Simulation summary

* Lu<sub>4</sub>Fe<sub>3</sub>C<sub>6</sub> (space group No. 166): DFT-PBE largest spin moment on one atom 2.960 μB
* CrBr<sub>3</sub>, two-dimensional crystal: hybrid DFT (HSE06) largest spin moment on one atom 3.119 μB